Computed values

Within PBEsol, with HSE06's band energies, ilmenite potassium metaantimonate is found to have a percentage of hole resistivity due to acoustic phonon scattering (rounded to the nearest 5%) of 5 %, a hole transport relaxation time τh of 2 fs, a c-axis hole mobility (tetragonal, trigonal or hexagonal crystal) of 0.0 cm² V⁻¹ s⁻¹, a mobility of holes along the most favourable axis, computed using full matrix elements of 1 cm² V⁻¹ s⁻¹, a magnitude of the Seebeck coefficient at a hole concentration of 10¹⁸ cm⁻³ in that model of 800 μV K⁻¹ and a hole density-of-states effective mass (HSE06 bands) of 20.87 m_e. Within PBEsol, with HSE06's band energies, AgCd2InS4 in I-42m is found to have a percentage of hole resistivity due to acoustic phonon scattering (rounded to the nearest 5%) of 5 %, a hole transport relaxation time τh of 22 fs, a c-axis hole mobility (tetragonal, trigonal or hexagonal crystal) of 52 cm² V⁻¹ s⁻¹, a mobility of holes along the most favourable axis, computed using full matrix elements of 52 cm² V⁻¹ s⁻¹, a magnitude of the Seebeck coefficient at a hole concentration of 10¹⁸ cm⁻³ in that model of 470 μV K⁻¹ and a hole density-of-states effective mass (HSE06 bands) of 0.98 m_e. Within PBEsol, with HSE06's band energies, CaTiF6 (calcium hexafluorotitanate) in Fm-3m is found to have a percentage of hole resistivity due to acoustic phonon scattering (rounded to the nearest 5%) of 5 %, a hole transport relaxation time τh of 2 fs, a c-axis hole mobility (tetragonal, trigonal or hexagonal crystal) of 1 cm² V⁻¹ s⁻¹, a mobility of holes along the most favourable axis, computed using full matrix elements of 1 cm² V⁻¹ s⁻¹, a magnitude of the Seebeck coefficient at a hole concentration of 10¹⁸ cm⁻³ in that model of 790 μV K⁻¹ and a hole density-of-states effective mass (HSE06 bands) of 16.29 m_e.